Calculated properties

Within GGA-PBEsol, Ta5W11 intermetallic in Pm, No. 6 is found to have a rigidity modulus of 127 GPa and an E-modulus of 332 GPa.
Within r²SCAN, the yttrium titanium boride YTiB4 in Cmmm, No. 65 is found to have a rigidity modulus of 175 GPa and an E-modulus of 403 GPa.
Within r²SCAN+rVV10, the yttrium platinum germanide YPt3Ge in P4mm, No. 99 is found to have a rigidity modulus of 56 GPa and an E-modulus of 147 GPa.
the sodium tungsten phosphide Na6WP4 in P63mc, No. 186 was studied in r²SCAN, where its rigidity modulus equals 17 GPa and its E-modulus equals 43 GPa.
the thallium barium oxide Tl2Ba3O6 in I4/mmm, No. 139 was studied in r²SCAN, where its rigidity modulus equals 28 GPa and its E-modulus equals 75 GPa.
the indium sulfide InS in Fm-3m, No. 225 was studied in r²SCAN+rVV10, where its rigidity modulus equals 16 GPa and its E-modulus equals 44 GPa.
the dysprosium iron cobalt boride DyFe2Co2B in Cmm2, No. 35 was studied in r²SCAN, where its rigidity modulus equals 71 GPa and its E-modulus equals 185 GPa.
the calcium aluminum germanide Ca2Al3Ge in R-3m, No. 166 was studied in r²SCAN+rVV10, where its rigidity modulus equals 47 GPa and its E-modulus equals 114 GPa.
the samarium nickel silicide Sm3NiSi2 in Pnma, No. 62 was studied in r²SCAN, where its rigidity modulus equals 43 GPa and its E-modulus equals 108 GPa.
the silver indium gallium telluride Ag2InGaTe4 in I-4, No. 82 was studied in r²SCAN+rVV10, where its rigidity modulus equals 15 GPa and its E-modulus equals 41 GPa.
the yttrium scandium thallium oxide Y2Sc2Tl2O in I4/mmm, No. 139 was studied in r²SCAN, where its rigidity modulus equals 56 GPa and its E-modulus equals 137 GPa.
Bi4S2Se in R-3m, No. 166 was studied in r²SCAN+rVV10, where its rigidity modulus equals 17 GPa and its E-modulus equals 45 GPa.
the barium tungsten nitride Ba3WN3 in P63/m, No. 176 was studied in r²SCAN, where its rigidity modulus equals 23 GPa and its E-modulus equals 58 GPa.
Within r²SCAN+rVV10, Ba2Sn2Bi in Cmmm is found to have a rigidity modulus of 17 GPa and an E-modulus of 45 GPa.
C3SiV4 in P63/mmc, No. 194 was studied in r²SCAN, where its rigidity modulus equals 154 GPa and its E-modulus equals 384 GPa.
the strontium gallium oxide Sr3Ga2O6 in Cmc21, No. 36 was studied in r²SCAN, where its rigidity modulus equals 31 GPa and its E-modulus equals 76 GPa.
Within r²SCAN, the scandium oxide Sc2O in P-3m1, No. 164 is found to have a rigidity modulus of 75 GPa and an E-modulus of 184 GPa.
Within r²SCAN, the lithium aluminum titanium oxide LiAlTiO4 in Imma, No. 74 is found to have a rigidity modulus of 93 GPa and an E-modulus of 231 GPa.
Within r²SCAN, CaCu2S3SeSi in Cm, No. 8 is found to have a rigidity modulus of 21 GPa and an E-modulus of 57 GPa.
Fe3Pd4 in C2/m was studied in r²SCAN, where its rigidity modulus equals 50 GPa and its E-modulus equals 137 GPa.
Within r²SCAN, Ni3Sn4 intermetallic in C2/m, No. 12 is found to have a rigidity modulus of 56 GPa and an E-modulus of 143 GPa. Experiment gives it a shear modulus of 45 GPa and a Young's modulus of 133.3 GPa (298 K).
6H-Ba4O9Ta2 in P63/m, No. 176 was studied in r²SCAN, where its rigidity modulus equals 35 GPa and its E-modulus equals 91 GPa.
pilsenite (Bi4Te3) was studied in LDA, where its rigidity modulus equals 26 GPa and its E-modulus equals 64 GPa.
Within r²SCAN, LaAuAl in Pnma is found to have a rigidity modulus of 23 GPa and an E-modulus of 61 GPa.
Ba3Al3N5 in C2/c was studied in r²SCAN, where its rigidity modulus equals 32 GPa and its E-modulus equals 85 GPa.
Within r²SCAN+rVV10, the lanthanum bismuth oxide LaBiO3 in R3c, No. 161 is found to have a rigidity modulus of 19 GPa and an E-modulus of 52 GPa.
Mg3HfPt4 intermetallic in Pmma, No. 51 was studied in r²SCAN, where its rigidity modulus equals 63 GPa and its E-modulus equals 167 GPa.
Within GGA-PBEsol, the iron boride FeB2 in Pnma, No. 62 is found to have a rigidity modulus of 249 GPa and an E-modulus of 597 GPa.
Within r²SCAN, Cr2S3 in P-31c is found to have a rigidity modulus of 55 GPa and an E-modulus of 132 GPa.
Within r²SCAN, Nb5GaC2 in Immm is found to have a rigidity modulus of 81 GPa and an E-modulus of 217 GPa.
AgSbTe in C2/m, No. 12 was studied in r²SCAN+rVV10, where its rigidity modulus equals 17 GPa and its E-modulus equals 43 GPa.
Within r²SCAN, Cu3Au-type Cu3Pd is found to have a rigidity modulus of 53 GPa and an E-modulus of 145 GPa.